{"compound": "C16H8F2N2S2", "space_group": "No. 14", "method": "HSE06+D3(BJ)", "average electron effective mass [mₑ]": 2.21}
{"compound": "Sr2Ca2MgCdP4", "space_group": "No. 8", "system": "+2% strain applied along the [100] axis", "method": "r²SCAN", "average electron effective mass [mₑ]": 0.38}
{"compound": "C6Cl4O6Ru2", "space_group": "C2/m", "system": "at 2 GPa", "method": "TASK", "average electron effective mass [mₑ]": 2.69}
{"compound": "C28H12F4N4O2S2", "space_group": "P-1", "method": "rVV10", "remark": "doubtful: the gap is so narrow that the bands may be inverted", "average electron effective mass [mₑ]": 1.77}
{"compound": "Sr2ZnO3", "space_group": "No. 164", "method": "rMS-RPBEl", "average electron effective mass [mₑ]": 0.34}
{"compound": "Ac2SeH4", "space_group": "No. 166", "method": "r²SCAN", "remark": "doubtful", "average electron effective mass [mₑ]": 0.98}
{"compound": "GeBr4", "space_group": "C2/c", "method": "rev-vdW-DF2", "average electron effective mass [mₑ]": 0.81}
{"compound": "C2Sb2O6S2", "space_group": "No. 15", "system": "at 6 GPa", "method": "optB88-vdW", "remark": "doubtful", "average electron effective mass [mₑ]": 1.16}